decomposition of adsorbed CHCC to adsorbed CHC and adsorbed atomic carbon on the Mo(111) surface / RPBE//rev-vdW-DF2 (remark: not checked against measurements) / reaction energy (each species adsorbed separately) -0.11 eV
a-Si₃N₄ slab terminated by NH₂ (4.3 nm⁻²) and NH (4.3 nm⁻²), reaction C2H2N3* + H* → triazole at a full inhibitor layer of 1,2,4-triazole (bound by triazole + NH2* → C2H2N3* + NH3; 3.4 per nm²), 1.16 nm² cell / r2SCAN+rVV10 (remark: this method missed its lab check on layers' densities and losses; its edge-sharing tetrahedra may be unusually reactive; one patch of a glass that a learned potential made; the slab has a lower form) / reaction energy (to the adsorbed products) 1.72 eV / reaction energy (to the separated products) 3.76 eV / desorption energy of the gaseous product 2.05 eV
otherwise H-covered GaN(0001) surface at +1.5% biaxial in-plane strain, reaction NH2* + H* → NH3(g) (recombinative desorption) at two neighbouring top atoms (Ga-NH2 and Ga-H), H on three top atoms in four, 1.08 nm² cell / HSE06-D3(BJ)//r2SCAN+rVV10 (remark: not checked against measurements) / reaction energy (to the separated products) 2.65 eV / reaction energy (to the adsorbed products, before desorption) 0.83 eV / desorption energy of the gaseous product 1.82 eV
dissociation of Si₂H₆* into SiH₃SiH₂* and H* on the Si-terminated (112) surface of tetragonal MoSi₂ precovered with 16.9 Si/nm², 1.24 nm² cell / rev-vdW-DF2 (remark: not checked against measurements; the surface itself rearranges; the layer rearranges into a lower form than its reference; the layer has a lower arrangement that the search missed) / reaction energy (each species adsorbed separately) -1.33 eV
Cu₂O(100) model of the Cu native oxide, with 5.6 bridging OH sites per nm², reaction Hf(NMe2)4 → Hf(NMe2)3* + NMe2* (Hf(NMe2)4 = tetrakis(dimethylamido)hafnium) at a full inhibitor layer of aniline (bound by aniline + OH* → C6H6N* + H2O; 4.2 per nm²), less one molecule per cell,, 1.43 nm² cell / r2SCAN+rVV10 (remark: not checked against measurements; a product has no bond to the surface, and might desorb; a surface atom is drawn up, over an unknown barrier) / reaction energy (from the separated reactants to the adsorbed products) -0.43 eV
Si(100)-(2×1):Cl with one Cl on each dimer atom, etch step (*Si)2(*SiCl)SiCl → the surface without it + SiCl2(g) (SiCl2 leaving, with its neighbour's Cl), 1.18 nm² cell / RPBE//r2SCAN+rVV10 (remark: r2SCAN+rVV10 missed its lab check on desorption; for the first to leave a perfect terrace; other bonds change too) / reaction energy (to the separated products) 4.01 eV / desorption energy of the gaseous product -0.40 eV
elementary step HCOOH* → CHOH* + O* on CH₂CHCH₂-covered Rh(111) with 3.0 preadsorbed CH₂CHCH₂ per nm², 1.01 nm² cell / optB88-vdW//rev-vdW-DF2 (remark: not checked against measurements) / reaction energy (each species adsorbed separately) 0.16 eV
reaction W((CH3)3CN)(N(CH3)2)* → W((CH3)3CN)* + N(CH3)2* on W(110) / rev-vdW-DF2 (remark: this method puts whole depositions too far uphill; a bond is so stretched that an adsorbate may be little more than its pieces; a ligand is bound by another atom than usual) / reaction energy (each species adsorbed separately) 0.18 eV
loss of one F atom from adsorbed SiH₂F to the Ru(0001) surface, leaving SiH₂* and F* / rev-vdW-DF2 (remark: not checked against measurements) / reaction energy (each species adsorbed separately) 1.09 eV
amorphous TiO2 with 4.1 OH per nm², reaction O-H* + MoCl5 → O-MoCl4* + HCl at a full inhibitor layer of aniline (bound by aniline + OH* → C6H6N* + H2O; 2.7 per nm²), less one molecule per cell,, 1.46 nm² cell / r2SCAN+rVV10 (remark: not checked against measurements; one patch of a glass that a learned potential made) / reaction energy (from the separated reactants to the separated products) -0.62 eV
clean Si(001)-2×1, reaction Te (adatom) + Si (top layer) → Te (top layer) + Si (adatom) (an adatom's exchange into the top layer), 2.36 nm² cell / HSE06-D3(BJ)//r2SCAN+rVV10 (remark: not checked against measurements) / reaction energy 0.81 eV
CHNH₂* → NH₂* + CH* on the N-terminated ε-TaN(101̄1) surface / optB88-vdW//rev-vdW-DF2 (remark: not checked against measurements) / reaction energy (each species adsorbed separately) -1.60 eV
Langmuir–Hinshelwood step SiI* + H* → HI* + Si* on Si-terminated CoSi₂(111) / optB88-vdW//rev-vdW-DF2 (remark: not checked against measurements) / reaction energy (each species adsorbed separately) 1.23 eV
AlH(CH₃)₂Cl* + Ti(CH₃)Cl₂* ⟶ Al(CH₃)₂Cl* + TiH(CH₃)Cl₂* step at the Al-terminated γ-TiAl (110) slab / optB88-vdW//rev-vdW-DF2 (remark: this method puts whole depositions too far uphill; a bond is so stretched that an adsorbate may be little more than its pieces) / reaction energy (each species adsorbed separately) -0.54 eV
Ti(N(CH₃)₂)3* → Ti(N(CH₃)₂)2* + N(CH₃)₂* on the Al-terminated Al₃Ti(110) surface / r2SCAN+rVV10//rev-vdW-DF2 (remark: this method puts whole depositions too far uphill; may include the slab's own magnetism) / reaction energy (each species adsorbed separately) -0.22 eV
a-SiO₂ substrate with 4.1 Si-CH₃ sites per square nanometre, reaction MoOCl4 → MoOCl3* + Cl* (opening one of the surface's Si-O bonds), 1.45 nm² cell / r2SCAN+rVV10 (remark: not checked against measurements; may include the release of crowding strain; one patch of a glass that a learned potential made; the slab may have a lower form) / reaction energy (from the separated reactants to the adsorbed products) 0.37 eV
bare TiN(100), reaction SiMe2(tBu)(NMe2) → C8H20NSi* + H* (by C-H scission, on the surface's metal atoms; SiMe2(tBu)(NMe2) = (tert-butyl)(dimethylamino)dimethylsilane), 1.16 nm² cell / RPBE//r2SCAN+rVV10 (remark: not checked against measurements) / reaction energy (from the separated reactants to the adsorbed products) 1.78 eV
clean AlN (112̄0), reaction Zn (adatom) + Al (top layer) → Zn (top layer) + Al (adatom) (an adatom's exchange into the top layer), 1.07 nm² cell / rev-vdW-DF2//r2SCAN+rVV10 (remark: not checked against measurements) / reaction energy 2.39 eV / reaction energy (to the product, at the best site found) 1.90 eV
Al(CH₃)Cl₂* → Al(CH₃)Cl* + Cl* on the Al-terminated Al₃Ta(110) surface / rev-vdW-DF2 (remark: this method puts whole depositions too far uphill) / reaction energy (each species adsorbed separately) 0.47 eV
adsorbate-free m-HfO₂(1̄11), etch step HCl(g) → Cl (on 1 Hf) + H (on 1 O) (HCl splitting its H-Cl bond, starting over Hf and O), 1.31 nm² cell / HSE06-D3(BJ)//r2SCAN+rVV10 (remark: not checked against measurements) / reaction energy (from the separated reactants to the product) -2.22 eV
BN* → B* + N* on Ir(111) / r2SCAN+rVV10//rev-vdW-DF2 (remark: not checked against measurements) / reaction energy (each species adsorbed separately) -0.48 eV
a-Al₂O₃ (7.2 OH/nm²), reaction [C6H13S]* + MoCl5 → Cl* + [C6H13S]MoCl4 at a full inhibitor layer of hexanethiol (bound by HexSH + OH* → C6H13S* + H2O; 4.5 per nm²), less one molecule per cell,, 1.11 nm² cell / rev-vdW-DF2//r2SCAN+rVV10 (remark: not checked against measurements; one patch of a glass that a learned potential made; the separated products may be too high; the slab has a lower form) / reaction energy (from the separated reactants to the separated products) -0.13 eV
MoBr* + H* → Mo* + HBr* on the silicon-terminated (110) surface of Mo₅Si₃ / optB88-vdW//rev-vdW-DF2 (remark: this method puts whole depositions too far uphill) / reaction energy (each species adsorbed separately) 2.51 eV
Ge(111), with one H on each top Ge atom, etch step (*Ge)GeF3 + HF(g) → *GeH + GeF4(g) (HF breaking the last Ge-Ge back bond; once the site has reacted with 2 HF), 1.25 nm² cell / HSE06-D3(BJ)//r2SCAN+rVV10 with a ωB97M-V cluster correction (remark: not checked against measurements; may include the relief of strain in an etched pit; other bonds change too) / reaction energy (from the separated reactants to the adsorbed products, before desorption) 0.96 eV